Simulation summary

Crystal; System; Theory; Remark; Log10 of the equilibrium fractional coverage by the intact molecule, ignoring reactions (250 °C)
amorphous Si3N4 with 4.3 NH2 and 4.3 NH per nm²; trimethylamine adsorbed, 1.16 nm² cell, gas at 10 Pa; transition-state theory on HSE06-D3(BJ)//r2SCAN+rVV10; "not checked against measurements; one patch of a glass that a learned potential made; the slab has a lower form"; -6.5